* rhombohedral lanthanum aluminate, Co$_{Al}$ center, most favourable atomic arrangement for each defect charge: HSE06 hybrid DFT (remark: rough, as the host's stress is far from linear; the supercell may bias an open shell's anisotropy; a doubtful electronic state; not checked against measurements) transition level above the valence band top at a hydrostatic volume change of -1.5% (+1/0) 0.989 eV, transition level above the valence band top at a hydrostatic volume change of +1.5% (+1/0) 0.976 eV, transition level above the valence band top at +2% biaxial strain in the (001) plane (+1/0) 0.889 eV, transition level above the valence band top at -1% strain under uniaxial stress along [100] (+1/0) 0.903 eV, transition level above the valence band top at +1% strain under uniaxial stress along [100] (+1/0) 0.947 eV
* MoO$_{2}$Br$_{2}$* + Si* → MoO$_{2}$Br* + SiBr* on Mo$_{3}$Si(110) (Si termination, precovered with 17.7 Si per nm²), slab cell with a surface area of 1.35 nm²: harmonic transition-state theory on optB88-vdW//rev-vdW-DF2 (remark: the same calculation in rev-vdW-DF2 missed its lab check on clean surfaces' barriers; the surface itself rearranges; an adsorbed state may be short-lived; the layer rearranges into a higher form than its reference, and a lower one may exist; the search may have missed a lower arrangement of the layer; a lower path, on which other bonds change too, may exist; a lower minimum lies just before the saddle) log10 of the forward rate constant in s⁻¹ (200 °C, per site at unit coverages) 10.1, log10 of the forward rate constant in s⁻¹ (300 °C, per site at unit coverages) 10.5, log10 of the forward rate constant in s⁻¹ (400 °C, per site at unit coverages) 10.8
* amorphous indium gallium zinc oxide with an atomic ratio of In:Ga:Zn = 1:4:1, O atom (bonded to 1 In, 1 Ga and 2 Zn; 3.07 Å from the defect) at interstitial H (charge -1; as H on metal; nearest metals In at 1.7 Å, Ga at 2.6 Å, In at 2.7 Å, Ga at 2.8 Å and Zn at 2.8 Å): LAK on r2SCAN geometries (remark: such values missed their lab check; a learned potential made the glass; usually not the lowest form at this charge) quadrupole coupling C_Q of ¹⁷O 3.33 MHz
* vacant O site near the interface of orthorhombic-phase HfO$_{2}$(100) on amorphous Al$_{2}$O$_{3}$, d = 1.9 Å from interface 2 into a-Al$_{2}$O$_{3}$, local coordination 3 × Al: HSE06 hybrid DFT (remark: one site in one model; not converged with the cell's size; a lower structure may be missing; this method missed its lab check; includes rebonding) mass-weighted displacement ΔQ between the charge states (+2/0) 17.8 amu^½ Å